orthorhombic LaAlO3 (Cmcm), point defect V_{Al}, Wyckoff position 4c at (0, 0.41, 0.25) | HSE06 hybrid DFT | transition level ε(+2/+1) measured from the VBM 1.33 eV
orthorhombic ordered Sr0.5Ca1.5Ge (Pmc21), point defect V_{Ge}, on the 2a site, fractional coordinates 0, 0.36, 0.76 | DD-RSH-CAM (remark: further charges may be stable) | transition level ε(+2/+1) measured from the VBM 0.59 eV | transition level ε(+2/+1) measured down from the CBM 0.16 eV
cubic Mg2Si, point defect Gd_{Mg} | r²SCAN with HSE06 band edges (remark: further charges may be stable; 4f levels left out) | transition level ε(+1/0) measured from the VBM 0.55 eV | transition level ε(+1/0) measured down from the CBM 0.01 eV
monoclinic Ca3HfZr2N6 (C2/m), point defect Nb_{Zr} | r²SCAN with HSE06 band edges (remark: further charges may be stable) | transition level ε(+1/0) measured from the VBM 1.41 eV | transition level ε(+1/0) measured down from the CBM 0.00 eV